In3AlAs4 (space group P-43m), Li on In's site, an ordered alloy | r²SCAN+rVV10 | Bader charge of the Li atom (defect charge 0): 0.86 e | Bader charge of the Li atom (defect charge -1): 0.86 e | Bader charge of the Li atom (defect charge -2): 0.85 e